At the LAK on r²SCAN geometries level, the F-43m phase of SiGe with V-for-Si substitution at 6.25% of the Si positions (doping level 1.5×10²¹ cm⁻³) (ordered alloy, periodic array of neutral dopants, at the undoped r2SCAN lattice, no spin-orbit coupling) (remark: not checked against measurements) shows a mean energy of the majority-spin V d level in the conduction band (above the valence band edge) of 1.49 eV, a bottom of the majority-spin V d level in the conduction band (above the valence band edge) of 1.19 eV, a top of the majority-spin V d level in the conduction band (above the valence band edge) of 2.03 eV, a filling of the majority-spin V d level in the conduction band of 0.0 % and a share on V of the majority-spin V d level in the conduction band of 58 %.